Simulation summary

We ran r2SCAN meta-GGA on the Cl_O defect (3-fold site) in Ni4MgO8 (R-3m, rhombohedral) (1 in every 16 substituted) (remark: not the ground state) and found that its energy of substitution is 0.91 eV.
When a neutral Mg vacancy in MgLaGa2Al (I-4m2) (25-atom cell, from the pure elements) is calculated with OFR2 (remark: doubtful: it includes the strain energy of another functional's geometry), the defect formation enthalpy ΔH_f is 1.04 eV.
We ran vdW-DF3-opt1 on HfTe3 (P21/m, monoclinic) and found that its density of electronic states g(E) within roughly 0.4 eV on either side of the Fermi level is 0.321 states/eV per atom.
We ran DFT (PBEsol) on the V_Ag (q = 0) defect in Ga4Zn5Ag (R-3m, rhombohedral) (40-atom simulation cell) and found that its density of electronic states g(E) within roughly 0.4 eV on either side of the Fermi level is 0.285 states/eV per atom.
When the V_Sn (q = 0) defect (site 2 of 3) in Sn5Pd2Mg4 (P2/m, monoclinic) (33-atom simulation cell) is calculated with HSEsol, the density of electronic states g(E) within roughly 0.4 eV on either side of the Fermi level is 0.304 states/eV per atom.
We ran PET-OMat-S (machine-learned potential) on the Sc_Co (q = 0) defect in Co2Sc5Te (Fmmm, orthorhombic) (32-atom supercell, referenced to the pure elements) and found that its defect formation enthalpy ΔH_f is 2.20 eV.
When a Ni5Mo(100) slab (Cmmm, orthorhombic) (3.6-Å-thick slab) is calculated with DFT (PBEsol), the γ_surf is 2.74 J/m2.
When a SrGeF(11-20) slab (R-3m, rhombohedral) (8.1-Å-thick slab) is calculated with r2SCAN meta-GGA, the γ_surf is 0.67 J/m2.